cubic Li₂ZnSi (F4̄3m), (110) slab, 4.2 Å film; optPBE-vdW; WF: 3.36 eV
monoclinic Ga₄Al₂AsSb₅ (C2), (100) slab, 6.4 Å film; PBEsol; WF: 4.82 eV
hexagonal ZrO, (101̄1) slab, 10.4 Å film; PBEsol; WF: 3.21 eV
orthorhombic BaCuGa₂ (Cmcm), (110) slab, 7.8 Å film; HSE06; WF: 3.92 eV
tetragonal Y₅Pd₄Ga (P4/mmm), (110) slab, 9.8 Å film; r2SCAN+SOC; WF: 3.30 eV
Sc6C2Bi3 (I4/mmm), (101) surface, 8.7 Å film; HSE06; WF: 3.05 eV
tetragonal YRhNiB₂C (I4̄m2), (100) slab, 3.6 Å film; r2SCAN; WF: 4.02 eV
rhombohedral CaLa₂P (R3̄m), (112̄0) slab, 8.0 Å film; HSE06; WF: 2.73 eV
rhombohedral FeCo₄Ni₂ (R3m), (112̄0) slab, 6.1 Å film; LDA; WF: 4.30 eV
TaWMo2 (Imm2), (010) surface, 9.0 Å film; TM; WF: 4.67 eV
orthorhombic Nb₃MoCN₂ (Immm), (100) slab, 10.9 Å film; HISS; WF: 3.27 eV
tetragonal Ni₄Zn (I4/m), (110) slab, 7.8 Å film; r2SCAN (remark: doubtful); WF: 4.40 eV
orthorhombic NbWMo₄ (Cmm2), (010) slab, 4.5 Å film; HSE12s+SOC; WF: 4.56 eV
tetragonal TaIrZn₂ (I4̄m2), (100) slab, 10.4 Å film; r2SCAN; WF: 4.77 eV
orthorhombic InTeS (Cmcm), (010) slab, 13.8 Å film; LDA; WF: 5.95 eV
rhombohedral BaCuZn₂ (R3̄m), (112̄0) slab, 4.3 Å film; r2SCAN; WF: 2.80 eV
tetragonal ZrPd₅Zn₄ (P4/mmm), (110) slab, 8.5 Å film; HSE06; WF: 4.32 eV
Sc₂PtPdGa₄, film with its surfaces parallel to the (010) planes, about 8 Å thick (on the ordered crystal's own axes), with Sn for the outermost Ga; HISS; WF: 4.21 eV
orthorhombic Ir₃B₂ (Fdd2), (010) slab, 6.0 Å film; r2SCAN; WF: 5.19 eV
W8Mo (I4/mmm), (110) surface, 20.0 Å film; rev-vdW-DF2; WF: 5.07 eV
Zr2TiSe6, neutral Se vacancy in a sheet, 36-atom cell; HISS (remark: doubtful: this k-mesh is coarse for a metal); WF: 4.96 eV
MgCo4Ga3 (R-3m), (11-20) surface, 6.1 Å film; r2SCAN (remark: doubtful); WF: 4.31 eV
orthorhombic Nb₃Ru (Cmcm), (010) slab, 9.0 Å film; PBEsol; WF: 4.44 eV
monoclinic Sr₂Pt₂Sn (C2/c), (100) slab, 9.8 Å film; vdW-DF-cx; WF: 2.81 eV
BaCa (P4/nmm), (100) surface, 9.3 Å film; r2SCAN+SOC; WF: 2.48 eV
tetragonal RuAl₂ (I4/mmm), (001) slab, 4.2 Å film; mTASK; WF: 2.96 eV
orthorhombic ZrNiBi (Cmcm), ultrathin sheet, 1 layer; r2SCAN+rVV10; WF: 4.25 eV
LaSb2 (P21/c), (010) surface, 14.5 Å film; PBEsol; WF: 3.71 eV
hexagonal Ca₂RhZn₃ (P6₃/mmc), (101̄0) slab, 9.2 Å film; HSE06; WF: 2.60 eV
ScZr₂Zn₆, film with its surfaces parallel to the (101̄0) planes, about 13 Å thick ({11-20} on the underlying hexagonal axes), with Mg for the outermost Zn; r2SCAN; WF: 3.89 eV
hexagonal Zr₆SiSb₂ (P6̄2m), (101̄0) slab, 6.5 Å film; r2SCAN; WF: 3.68 eV
Ag₅Al, film with its surfaces parallel to the (112̄0) planes, about 9 Å thick ({110} on the underlying cubic axes), with Au for the outermost Ag; r2SCAN; WF: 4.78 eV